Calculated properties

[DD-r2SCAN + one-dimensional multiphonon theory with HSE06 coupling] magnesium monoxide (MgO), Ni-for-Mg substitution, net spin 0 μB at charge +2 and 1 μB at charge +1 (remark: a lower electronic state was found; other routes probably dominate; depends on where the coupling is taken; such values missed their lab check badly, and real capture can be far faster): direct multiphonon capture cross-section at 300 K (hole capture at charge +1) = 1.9e-22 cm²
[r2SCAN + one-dimensional multiphonon theory with HSE06 coupling] monoclinic hafnium(IV) oxide in P21/c, #14, complex formed by a Lu-for-Hf substitution and the O vacancy, on the O site with 3 Hf neighbours at a mean 2.08 Å, net spin 0 μB at charge +1 and 1 μB at charge 0, in a metastable form at charge 0 (remark: from an extrapolated curve; near or past the s-wave limit, so it only shows fast capture; such values missed their lab check badly, and real capture can be far faster): direct multiphonon capture cross-section at 300 K (electron capture at charge +1) = 4.8e-14 cm²
[r2SCAN + one-dimensional multiphonon theory with HSE06 coupling] elemental silicon (Si), native Si interstitial, net spin 1 μB at charge +1 and 0 μB at charge 0, in a metastable form at charge 0 (remark: one charge is never the lowest (negative U); one vibration describes it poorly; from an extrapolated curve; such values missed their lab check badly, and real capture can be far faster): direct multiphonon capture cross-section at 300 K (hole capture at charge 0) = 6e-15 cm²
[HSE06 + one-dimensional multiphonon theory] ceria (ceric oxide), O vacancy, net spin 0 μB at charge +2 and 1 μB at charge +1 (remark: near or past the s-wave limit, so it only shows fast capture; such values missed their lab check badly, and real capture can be far faster): direct multiphonon capture cross-section at 300 K (electron capture at charge +2) = 2.1e-13 cm², direct multiphonon capture cross-section at 150 K (electron capture at charge +2) = 4.4e-13 cm², direct multiphonon capture cross-section at 450 K (electron capture at charge +2) = 1.3e-13 cm², direct multiphonon capture coefficient at 300 K (electron capture at charge +2) = 1.2e-06 cm³/s, activation energy of the capture cross-section near 300 K (electron capture at charge +2) = -0.03 eV